Calculated properties

crystal & symmetry & system & functional & remark & result \\
\hline
Pb$_3$Lu & Pm$\bar{3}$m, No. 221 & after r2SCAN structural relaxation & LAK + Boltzmann transport with a constant mean free path & the same calculation in r2SCAN missed its lab check & low-field Hall coefficient R$_0$ at T = 295 K 2.33 ×10⁻¹⁰ m³/C \\
NbO & Pm-3m & r2SCAN structure & HSE06 + Boltzmann transport with a constant mean free path & the same calculation in r2SCAN missed its lab check; the mean Hall coefficient's sign depends on the scattering that is assumed & low-field Hall coefficient R$_0$ at T = 295 K -0.147 ×10⁻¹⁰ m³/C \\
Pd$_3$As & I$\bar{4}$, No. 82 & after r2SCAN structural relaxation & HSE06 + Boltzmann transport with a constant mean free path & the same calculation in r2SCAN missed its lab check; the mean Hall coefficient's sign depends on the scattering that is assumed; so anisotropic that a polycrystal's value can lie far from the mean & ordinary low-field Hall coefficient R$_H$ for B ∥ a at 295 K (negative for electrons) 0.333 ×10⁻¹⁰ m³/C; R$_H$ (ordinary, B → 0, B ∥ c, T = 295 K, negative if electron-like) -7.47 ×10⁻¹⁰ m³/C; directional mean of the ordinary Hall coefficient for ω$_{cτ}$ ≪ 1 at 295 K (R$_H$ < 0 for electrons) -2.27 ×10⁻¹⁰ m³/C \\
AlAg$_2$Li & Fm$\bar{3}$m, No. 225 & after r2SCAN structural relaxation & LAK + Boltzmann transport with a constant mean free path & the same calculation in r2SCAN missed its lab check & low-field Hall coefficient R$_0$ at T = 295 K 0.618 ×10⁻¹⁰ m³/C \\
Lu$_5$Ge$_3$ & P6$_3$/mcm, No. 193 & after r2SCAN structural relaxation & r2SCAN + Boltzmann transport with a constant relaxation time & this method missed its lab check on Hall coefficients for a constant mean free path & ordinary low-field Hall coefficient R$_H$ for B ∥ a at 295 K (negative for electrons) -17.1 ×10⁻¹⁰ m³/C; R$_H$ (ordinary, B → 0, B ∥ c, T = 295 K, negative if electron-like) -24.6 ×10⁻¹⁰ m³/C; directional mean of the ordinary Hall coefficient for ω$_{cτ}$ ≪ 1 at 295 K (R$_H$ < 0 for electrons) -19.6 ×10⁻¹⁰ m³/C \\
PbAu$_5$K$_3$ & Imma, No. 74 & r2SCAN-optimized geometry with lattice parameters a < c < b & r2SCAN + spin-orbit coupling + Boltzmann transport with a constant mean free path & the same calculation in r2SCAN missed its lab check; a component's sign depends on the scattering that is assumed; so anisotropic that a polycrystal's value can lie far from the mean & ordinary low-field Hall coefficient R$_H$ for B ∥ a at 295 K (negative for electrons) -55.6 ×10⁻¹⁰ m³/C; normal Hall coefficient at 295 K (low field along b, negative for n-type conduction) -8.50 ×10⁻¹⁰ m³/C; R$_H$ (ordinary, B → 0, B ∥ c, T = 295 K, negative if electron-like) -51.7 ×10⁻¹⁰ m³/C; directional mean of the ordinary Hall coefficient for ω$_{cτ}$ ≪ 1 at 295 K (R$_H$ < 0 for electrons) -38.6 ×10⁻¹⁰ m³/C \\
GaRhY & Pnma, No. 62 & crystal structure from r2SCAN, cell edges b, a, c in order of increasing length & PBEsol + Boltzmann transport with a constant relaxation time & the same calculation in r2SCAN missed its lab check on Hall coefficients for a constant mean free path; so anisotropic that a polycrystal's value can lie far from the mean & ordinary low-field Hall coefficient R$_H$ for B ∥ a at 295 K (negative for electrons) 4.71 ×10⁻¹⁰ m³/C; normal Hall coefficient at 295 K (low field along b, negative for n-type conduction) -7.51 ×10⁻¹⁰ m³/C; R$_H$ (ordinary, B → 0, B ∥ c, T = 295 K, negative if electron-like) 3.49 ×10⁻¹⁰ m³/C; directional mean of the ordinary Hall coefficient for ω$_{cτ}$ ≪ 1 at 295 K (R$_H$ < 0 for electrons) 0.230 ×10⁻¹⁰ m³/C \\
Rh$_3$LuB$_2$ & P6/mmm, No. 191 & after r2SCAN structural relaxation & HSE06 + Boltzmann transport with a constant mean free path & the same calculation in r2SCAN missed its lab check; may not be converged; so anisotropic that a polycrystal's value can lie far from the mean & ordinary low-field Hall coefficient R$_H$ for B ∥ a at 295 K (negative for electrons) 2.89 ×10⁻¹⁰ m³/C; R$_H$ (ordinary, B → 0, B ∥ c, T = 295 K, negative if electron-like) 8.46 ×10⁻¹⁰ m³/C; directional mean of the ordinary Hall coefficient for ω$_{cτ}$ ≪ 1 at 295 K (R$_H$ < 0 for electrons) 4.75 ×10⁻¹⁰ m³/C \\
CdZr$_2$ & I4/mmm, No. 139 & - & r2SCAN + Boltzmann transport with electron-phonon scattering & this method missed its lab check on Hall coefficients for a constant mean free path & ordinary low-field Hall coefficient R$_H$ for B ∥ a at 295 K (negative for electrons) 9.54 ×10⁻¹⁰ m³/C; R$_H$ (ordinary, B → 0, B ∥ c, T = 295 K, negative if electron-like) 0.304 ×10⁻¹⁰ m³/C; directional mean of the ordinary Hall coefficient for ω$_{cτ}$ ≪ 1 at 295 K (R$_H$ < 0 for electrons) 6.46 ×10⁻¹⁰ m³/C; phonon-limited Hall mobility at 295 K from direction-averaged transport coefficients 16 cm2/V·s \\
ScOs3B4 & Cmcm & r2SCAN structure, axes a < c < b & HSE06 + Boltzmann transport with a constant relaxation time & the same calculation in r2SCAN missed its lab check on Hall coefficients for a constant mean free path; the mean Hall coefficient's sign depends on the scattering that is assumed; so anisotropic that a polycrystal's value can lie far from the mean; numerically unsure, as it hardly conducts in one direction & ordinary low-field Hall coefficient R$_H$ for B ∥ a at 295 K (negative for electrons) 0.163 ×10⁻¹⁰ m³/C; normal Hall coefficient at 295 K (low field along b, negative for n-type conduction) -2.84 ×10⁻¹⁰ m³/C; R$_H$ (ordinary, B → 0, B ∥ c, T = 295 K, negative if electron-like) -14.5 ×10⁻¹⁰ m³/C; directional mean of the ordinary Hall coefficient for ω$_{cτ}$ ≪ 1 at 295 K (R$_H$ < 0 for electrons) -5.73 ×10⁻¹⁰ m³/C \\
CaPtSi & P21/c & r2SCAN structure, axes b < a < c & r2SCAN + Boltzmann transport with a constant relaxation time & this method missed its lab check on Hall coefficients for a constant mean free path; a component's sign depends on the scattering that is assumed & directional mean of the ordinary Hall coefficient for ω$_{cτ}$ ≪ 1 at 295 K (R$_H$ < 0 for electrons) 7.27 ×10⁻¹⁰ m³/C \\
anti-NiAs-type RhB & - & after r2SCAN structural relaxation & HSE06 + Boltzmann transport with a constant mean free path & the same calculation in r2SCAN missed its lab check; a component's sign depends on the scattering that is assumed & ordinary low-field Hall coefficient R$_H$ for B ∥ a at 295 K (negative for electrons) 1.52 ×10⁻¹⁰ m³/C; R$_H$ (ordinary, B → 0, B ∥ c, T = 295 K, negative if electron-like) 0.622 ×10⁻¹⁰ m³/C; directional mean of the ordinary Hall coefficient for ω$_{cτ}$ ≪ 1 at 295 K (R$_H$ < 0 for electrons) 1.22 ×10⁻¹⁰ m³/C \\